DFT results

TASK gives Ga at the As site near the In0.5Ga0.5As(110) interface with Al2O3 on top (interface 1, upper (110) surface of In0.5Ga0.5As adjoining Al2O3: site 5.1 Å within In0.5Ga0.5As, bonded to 2 Ga + 2 In) (remark: one site in one model; the same calculation in HSE06 missed its lab check) a (0/-1) charge transition level above the VBM of In0.5Ga0.5As of 0.18 eV and a (-1/-2) charge transition level above the VBM of In0.5Ga0.5As of 0.60 eV.